{"formula": "AlCuY2", "sg": "P4/mmm", "xc": "HSE", "volume per atom [Å^3/atom]": 22.5}
{"formula": "AgCu2Ru3", "sg": "P3m1", "xc": "MGGAC", "electronic density of states near the Fermi level (within about 0.2 eV) [states/eV per atom]": 0.741, "spin polarisation near the Fermi level [%]": -12.45, "maximum spin magnetic moment on a single atom [μB]": 1.149}
{"formula": "Mg3CaH4N4", "sg": "P2", "xc": "SOGGA", "E_form [eV/atom]": -0.66}
{"formula": "Pb4MgS4Se", "sg": "C2/m", "xc": "LDA", "E_form [eV/atom]": -0.74}
{"formula": "ZnAuCsTe2", "sg": "Cmme", "xc": "r2SCAN+D3(BJ)-ATM", "volume per atom [Å^3/atom]": 34.2}
{"formula": "In2S3", "sg": "R-3c", "case": "+3% shear strain between [0001] and [1-100]", "xc": "v2-sregTM", "theoretical lowest direct bandgap [eV]": 1.183, "observed": "unstrained In2S3 (β, I41/amd): smallest direct gap 2.03 eV (300 K, optical)"}
{"formula": "Hg2ZnSeTe2", "sg": "Imm2", "case": "-3.6% uniaxial strain along [100], other dimensions held", "xc": "r²SCAN", "theoretical band gap [eV]": 0.00}
{"formula": "Hg4ZnS4Te", "sg": "Imm2", "xc": "HSE", "theoretical band gap [eV]": 0.19}
{"formula": "ordered Sr0.25Ca0.75AuAs", "sg": "C2/m", "xc": "SevenNet-l3i5 (machine-learned potential)", "bulk modulus [GPa]": 54}
{"formula": "Cu3SbS4", "sg": "I-42m", "case": "at the lattice parameters of Cu3SbSe4", "xc": "vdW-DF3-opt1", "theoretical band gap [eV]": 0.00, "observed": "unstrained Cu3SbS4 (famatinite, I-42m): band gap 0.74 eV (298 K)"}
{"formula": "KSrHgP", "sg": "F-43m", "xc": "r²SCAN", "electron effective mass m* [m_e]": 0.22}
{"formula": "Ga4P2AsSb", "sg": "P-4m2", "case": "on the lattice of In4P2AsSb", "xc": "r²SCAN", "theoretical band gap [eV]": 0.00}